We ran r2SCAN+U on Co3LiGe2O8 (C2/c, No. 15) and found that its magnetization M is 0.0 Bohr magnetons per atom.
Measurements on NbTe2 (hexagonal) find a density of 7.6 g/cm³ (298 K). We ran r2SCAN+D4 on 1T-NbTe2 and found that its mass density is 7.01 g/cc, its E_compound − E_competing phases is 33 meV atom⁻¹ and its N(E_F) is 0.66 per eV per atom.
When Fe2MnB3 (Pnma, No. 62) is calculated with r2SCAN, the magnetization M is 1.1 Bohr magnetons per atom.
We ran r2SCAN on Bi4Nb5 (I4/m, No. 87) and found that its volume is 23 Å^3/atom.
We ran r2SCAN on TlPb2SbTe4 (R-3m) and found that its K_0 is 33 GPa.
In the lab, Fe2O3 (α, R-3c) shows a formation enthalpy of -824.2 kJ/mol (298 K). When Fe2O3 (P-3m1, No. 164) is calculated with r2SCAN+U, the ΔH_f is -1.6 eV/atom.
We ran HSE06 on Au3NaSe2 (P-3m1, No. 164) and found that its volume is 28 Å^3/atom.
When rhombohedral Ni3Se2 (R32) is calculated with r2SCAN, the K_0 is 117 GPa.
Experiment gives Co2Y3 (Pnnm) a density of 5.58 g/cm³ (single crystal, X-ray density, X-ray diffraction). When Co2Y3 (Pnnm, No. 58) is calculated with PBE, the mass density is 5.71 g/cc, the E_compound − E_competing phases is 14 meV atom⁻¹, the crystal binding energy relative to isolated atoms is 4.69 eV/atom and the N(E_F) is 1.13 per eV per atom.
We ran PBE on AlNi2CoCa2 (Cmcm, No. 63) and found that its largest site-resolved magnetic moment is 0.84 Bohr magnetons, its μ_0M is 0.00 T, its abs(P(E_F)) is 0.0 % and its energy of the lowest non-ferromagnetic order relative to the ferromagnetic state is -11 meV per magnetic atom.
We ran PBE on IrHf2Ge (Pmmn, No. 59) and found that its ΔH_f is -0.8 eV/atom.
We ran r2SCAN on Sr4Ca2Cd3 (I4/mcm) and found that its mass density is 3.64 g/cc, its E_compound − E_competing phases is 23 meV atom⁻¹, its crystal binding energy relative to isolated atoms is 1.84 eV/atom and its N(E_F) is 0.78 per eV per atom.
When NaMgSb (P4/nmm) is calculated with r2SCAN+rVV10, the mass density is 3.46 g/cc, the E_compound − E_competing phases is -121 meV atom⁻¹ and the crystal binding energy relative to isolated atoms is 2.56 eV/atom.
When Cd2B2O5 (Pc, No. 7) is calculated with r2SCANh, the calculated VBM–CBM gap is 3.7 eV.
When Pt4GdK (F-43m, No. 216) is calculated with r2SCAN, the largest site-resolved magnetic moment is 7.10 Bohr magnetons, the μ_0M is 0.74 T, the abs(P(E_F)) is 27 % and the energy of the lowest non-ferromagnetic order relative to the ferromagnetic state is 17 meV per magnetic atom.
When NbNaOBr4 (P1, No. 1) is calculated with rev-vdW-DF2, the calculated minimum vertical gap of the isolated monolayer minus its band gap is 0.13 eV, the isolated-layer ionization energy IE (work function if metallic) is 7.24 eV, the ΔE_vac across an isolated layer is 0.00 eV, the calculated ΔE_g (free-standing 1L − bulk) is 0.02 eV and the 2D magnetization M_2D of a freestanding layer is 0 μB per nm².